Computed values

According to RPBE, a neutral Sn monovacancy (site 3 of 3) in ordered Sn0.5Si0.5C [No. 156] (36-atom cell, from the pure elements) (remark: doubtful: it includes the strain energy of another functional's geometry) has a formation energy E_f of 5.2 eV.
According to LDA (VWN), hexagonal close-packed elemental ruthenium has a near-Fermi-level density of states (DOS, window half-width ≈ 0.2 eV) of 0.791 states/eV per atom.
According to PBE, the (100) facet of Cu1 O2 Sn1 [No. 107] (7.7 Å film) has a total magnetic moment per atom of 0.1 μB/atom.
At the PBE0@PBE level, a neutral Se monovacancy in Pb3 S2 Se1 [No. 139] (30-atom cell) (remark: doubtful) shows a calculated maximum bandgap in the neighbourhood of the Fermi energy of 1.113 eV.
According to PBE0@PBE, CsRbMg2Br3I3 [P-6m2] has a calculated energy gap of 5.2 eV.
According to MACE-MPA-0 (machine-learned potential), As at the O position (site 1 of 6) in Gd3 La1 O6 [No. 6] (1 in 18) has a substitution energy E_sub of 5.4 eV.
At the PBE level, the (11-20) facet of SiC (carborundum) [No. 187] (10.8 Å film) shows a VBM depth below vacuum of 5.1 eV. Experiment gives SiC (cubic, F-43m) an ionisation energy of 7 eV (photoemission threshold).
At the HSE06@PBE level, the (110) facet of ordered Hf0.5Zr0.5O2 [No. 88] (5.4 Å film) shows a calculated lowest direct bandgap of 4.753 eV.
According to LDA, a sheet of MoWS4 [Cm] (3 layers) (remark: doubtful) has a VBM depth below vacuum of 5.3 eV.
According to PBE, C5 Nb3 W3 [No. 8] has a formation energy of -0.3 eV/atom.
According to rev-vdW-DF2, a 2D form of graphite (carbon) [No. 194] (1 layer) (remark: doubtful) has a cleaving energy of 0.4 J m⁻².
At the PBE level, a neutral Sc monovacancy in In2 N3 Sc1 [No. 36] (24-atom cell) shows an average outward movement of the atoms coordinating the defect site of 0.297 Å and a largest displacement of a host atom of 0.326 Å.